First-principles data

formula  symmetry  system  theory  remark  result
trigonal CaMg<sub>6</sub>Zn<sub>2</sub>  P-31m, no. 162  (0001) face  r2SCAN  -  r2SCAN-calculated energy of nondissociative adsorption of N<sub>2</sub> -0.13 eV
FeB-type LaSi  -  (210) face  r2SCAN  -  r2SCAN-calculated energy of nondissociative adsorption of H<sub>2</sub> -0.16 eV
TlInS<sub>2</sub>-III  -  -  r2SCAN  -  ρ 6.59 g/cc; formation energy with respect to competing phases -21 meV atom⁻¹; crystal binding energy relative to isolated atoms 3.30 eV atom⁻¹
orthorhombic TaRhP  Pnma, no. 62  -  r2SCAN+rVV10  -  magnetic moment per atom 0.00 Bohr magnetons per atom
monoclinic Cu<sub>2</sub>CdSiTe<sub>3</sub>S  Cm, no. 8  (001) face  r2SCAN+rVV10  -  surface energy γ 0.45 J m-2
tetragonal BiCu<sub>16</sub>B<sub>15</sub>Se<sub>32</sub>  I-4, no. 82  -  r2SCANh  -  V/N 17.5 Å3/atom
half-Heusler ThPtSn  -  face: (1 1 1)  a search for surface states (r2SCAN)  -  calculated energy range of the band gap covered by surface states 0.57 eV; calculated in-gap extent of occupied surface states above the bulk VBM 0.22 eV; calculated energy depth to which empty surface states extend into the bandgap 0.35 eV
monoclinic Hg<sub>3</sub>SeS<sub>2</sub>  C2, no. 5  -  HSE06  -  calculated E<sub>gap</sub> 1.80 eV
HfZr2N4  Cmcm  interstitial F  r2SCAN  may include the filling of a band, with the framework broken  binding energy of an extra fluorine atom to the host lattice 2.36 eV
tetragonal TiCd<sub>8</sub>Sn<sub>4</sub>Ge<sub>3</sub>P<sub>16</sub>  I-4, no. 82  -  r2SCANh  -  magnetic moment per atom 0.00 Bohr magnetons per atom
trigonal SrAl<sub>2</sub>Si<sub>2</sub>O<sub>8</sub>  P-3c1, no. 165  -  r2SCAN  -  V/N 13.7 Å3/atom
triclinic Zn<sub>6</sub>VO<sub>4</sub>(PO<sub>4</sub>)<sub>3</sub>  P1, no. 1  -  PBE0  -  V/N 13.5 Å3/atom
orthorhombic BaNd<sub>2</sub>O<sub>4</sub>  Pnma, no. 62  -  r2SCAN  -  V/N 17.2 Å3/atom
tetragonal ScPd<sub>5</sub>Sb  P4/mmm, no. 123  (001) face  r2SCAN  -  surface energy γ 1.22 J m-2
trigonal In<sub>5</sub>As<sub>3</sub>Se<sub>3</sub>  P31m, no. 157  (21-30) face  r2SCAN  may be polar  surface energy γ 0.56 J m-2
tetragonal CaFe<sub>4</sub>B<sub>4</sub>  P4<sub>2</sub>/n, no. 86  -  r2SCAN  -  largest atom-resolved magnetic moment 1.82 Bohr magnetons; saturation magnetic polarisation J<sub>s</sub> 0.00 T; unsigned degree of spin polarisation at E<sub>F</sub> 0.00 %; energy by which FM order is favored over the best competing order -99 meV per magnetic atom
tetragonal Sr<sub>2</sub>Cu<sub>6</sub>P<sub>5</sub>  I4/mmm, no. 139  -  r2SCAN  -  bulk modulus B<sub>0</sub> 99 GPa
trigonal CaRhTeO<sub>6</sub>  P312, no. 149  -  r2SCAN+rVV10  -  V/N 12.8 Å3/atom
rhombohedral Mg<sub>18</sub>Zn<sub>8</sub>TiO<sub>27</sub>  R-3m, no. 166  -  r2SCANh  -  ρ 4.71 g/cc; formation energy with respect to competing phases 78 meV atom⁻¹
Sr23Hf4RuO32  Cmmm  (310) surface  r2SCAN  -  surface energy γ 1.01 J m-2
orthorhombic Cu<sub>9</sub>Ta<sub>16</sub>O<sub>48</sub>  Fmmm, no. 69  -  r2SCAN  -  V/N 11.7 Å3/atom
trigonal Li<sub>2</sub>CoO<sub>2</sub>  P-3m1, no. 164  -  r2SCAN  -  bulk modulus B<sub>0</sub> 125 GPa
trigonal Y<sub>2</sub>ZrN<sub>3</sub>  P-3m1, no. 164  -  r2SCAN  -  elongation of the Wulff shape 1.01; equilibrium crystal shape (ECS) flatness 1; Wulff area ratio A<sub>hkl</sub>/A<sub>total</sub> for the dominant form 100 %; Wulff-shape surface energy Σγ_hkl A<sub>hkl</sub>/ΣA_hkl 1.274 J m-2; E<sub>form</sub> (5 nm NP) -1.808 eV atom⁻¹; Wulff crystal sphericity 0.81
tetragonal Ag<sub>16</sub>Zn<sub>8</sub>ZrSi<sub>7</sub>Se<sub>32</sub>  I-4, no. 82  -  r2SCANh  -  calculated E<sub>gap</sub> 2.03 eV
tetragonal Pd<sub>5</sub>Cd<sub>2</sub>Tl  I4/mmm, no. 139  -  r2SCAN, harmonic  -  r2SCAN-calculated lowest optical vibrational frequency at Γ (minus sign for imaginary modes) 79 cm^-1; highest Γ-point phonon frequency without LO-TO splitting (r2SCAN) 181 cm^-1; lowest r2SCAN phonon frequency at zone-boundary points q = G/2 (negative if imaginary) 50 cm^-1; largest imaginary phonon frequency (r2SCAN, given as negative, 0 if none) 0 cm^-1; phonon cutoff frequency from r2SCAN 190 cm^-1; average phonon frequency ⟨ω⟩ calculated with r2SCAN 117 cm^-1
tetragonal CuHg<sub>2</sub>InS<sub>4</sub>  I-4, no. 82  -  HSE06  -  calculated lowest direct bandgap 0.69 eV
monoclinic InGaTe  P2<sub>1</sub>/m, no. 11  (102) face  r2SCAN  -  vacuum work function 4.07 eV
monoclinic Mn<sub>3</sub>Ge<sub>5</sub>Br<sub>16</sub>  C2/m, no. 12  -  HSE06  the magnetic order is undecided  magnetic moment per atom 0.21 Bohr magnetons per atom
cubic Ti<sub>8</sub>CN<sub>7</sub>  Fm-3m, no. 225  -  PBEsol  -  ρ 5.47 g/cc; formation energy with respect to competing phases 1 meV atom⁻¹; N(E<sub>F</sub>) 0.38 per eV per atom
orthorhombic Rh<sub>4</sub>Pt  Immm, no. 71  -  r2SCAN  -  energy of oxygen adsorption with the regularized-restored SCAN (r²SCAN) functional 0.24 eV; ΔE<sub>ads</sub>(CO) at the r²SCAN level -2.20 eV; E<sub>ads</sub>(O) − E<sub>ads</sub>(CO) (r²SCAN) 2.438 eV
orthorhombic Mo<sub>2</sub>TeSe<sub>3</sub>  Cmce, no. 64  -  r2SCAN+D4  -  magnetic moment per atom 0.00 Bohr magnetons per atom
rhombohedral Ni<sub>3</sub>Se<sub>8</sub>  R-3, no. 148  -  r2SCAN+rVV10  -  G 43 GPa; Young's modulus of elasticity 107 GPa